Computed values

When a Hf atom (bonded to 8 O at 2.14 to 2.28 Å; 3.1 Å into the monoclinic HfO2(010) from the electrode's outer plane) in a stack of TiN(001)/m-HfO2(010)/TiN(001) stack with 3.7 extra O atoms per nm² is calculated with LAK ΔSCF on r2SCAN geometries (remark: atoms' shifts narrowly missed their lab check; one small model of the interface; a final state screened by an electron from the metal, up to 1 eV under the poorly screened one; the oxide's binding energies are probably too high), the shift in Hf 4f core-electron binding energy (CEBE) on going from HfF4 gas (vacuum-level zero) to the solid (Fermi-level zero) is -7.93 eV.